Within r²SCAN, cubic LiRh2Mg (space group Fm-3m, no. 225) (remark: without LO-TO splitting) is found to have a highest zone-center phonon frequency of 412 cm-1.

AgNi2Co3 (space group P4/mmm) was studied in PBEsol (remark: without LO-TO splitting), where its highest zone-center phonon frequency equals 264 cm-1.